Calculated properties

gas-phase dissociation AlMe2(hmds) → AlMe2 + hmds, hmds: bis(trimethylsilyl)amido / PBE0-D3(BJ)//ωB97X-D3(BJ) (remark: not checked against measurements) / dissociation energy at 0 K 4.69 eV
the gas-phase dissociation Cr(CO)4(PF3) → Cr(CO)4 + PF3 / B2GP-PLYP-D3(BJ)//ωB97X-D3(BJ) (remark: not checked against measurements) / dissociation energy at 0 K 1.77 eV
gas-phase dissociation Ti(SiMe3)(OMe)3 → Ti(OMe)3 + SiMe3 / ωB97M-V//ωB97X-D3(BJ) (remark: not checked against measurements) / dissociation energy at 0 K 1.99 eV
gas-phase GeF(hmds) → GeF + hmds, hmds: bis(trimethylsilyl)amido / PBE0-D3(BJ)//ωB97X-D3(BJ) (remark: not checked against measurements) / dissociation energy at 0 K 3.95 eV
the gas-phase dissociation Pt(vtms)(CO)2 → Pt(vtms)(CO) + CO, vtms: vinyltrimethylsilane / B2GP-PLYP-D3(BJ)//ωB97X-D3(BJ) (remark: not checked against measurements) / dissociation energy at 0 K 1.38 eV
gas-phase dissociation V(NtBu)I3 → V(NtBu)I2 + I / PBE0-D3(BJ)//ωB97X-D3(BJ) (remark: not checked against measurements; the double hybrid and the other functionals disagree) / dissociation energy at 0 K 2.17 eV
gas-phase dissociation CoCp(CO)(thf) → CoCp(thf) + CO, thf: tetrahydrofuran / r2SCAN-D4//ωB97X-D3(BJ) (remark: not checked against measurements; a ground state's spin is unsure) / dissociation energy at 0 K 1.85 eV
gas-phase dissociation Nb(NtBu)(OH) → Nb(OH) + NtBu / CCSD(T)//ωB97X-D3(BJ) (remark: not checked against measurements; a ground state's spin is unsure) / dissociation energy at 0 K 5.64 eV
the gas-phase dissociation SnCl3(NMe2) → SnCl3 + NMe2 / CCSD(T)//ωB97X-D3(BJ) (remark: not checked against measurements) / dissociation energy at 0 K 2.65 eV
gas-phase dissociation GaMe3(OMe2) → GaMe2(OMe2) + CH3 / CCSD(T)//ωB97X-D3(BJ) (remark: not checked against measurements) / dissociation energy at 0 K 3.37 eV
the gas-phase dissociation InMe2(tBu) → InMe2 + tBu / CCSD(T)//ωB97X-D3(BJ) (remark: not checked against measurements) / dissociation energy at 0 K 2.30 eV
gas-phase dissociation PtMe2(PMe3) → PtMe(PMe3) + CH3 / PBE0-D3(BJ)//ωB97X-D3(BJ) (remark: not checked against measurements) / dissociation energy at 0 K 2.41 eV
the gas-phase dissociation AlCl2(hmds) → AlCl2 + hmds, hmds: bis(trimethylsilyl)amido / ωB97M-V//ωB97X-D3(BJ) (remark: not checked against measurements) / dissociation energy at 0 K 4.94 eV
gas-phase dissociation NbPhCl4 → NbCl4 + Ph / r2SCAN-D4//ωB97X-D3(BJ) (remark: not checked against measurements) / dissociation energy at 0 K 2.09 eV
the gas-phase dissociation CoBr(CO)3 → CoBr(CO)2 + CO / CCSD(T)//ωB97X-D3(BJ) (remark: not checked against measurements; some of this molecule's thresholds have a large triples correction; a ground state's spin is unsure) / dissociation energy at 0 K 1.08 eV
the gas-phase dissociation Cr(C6H6)(CO)2 → Cr(CO)2 + C6H6 / PBE0-D3(BJ)//ωB97X-D3(BJ) (remark: not checked against measurements; a ground state's spin is unsure) / dissociation energy at 0 K 1.95 eV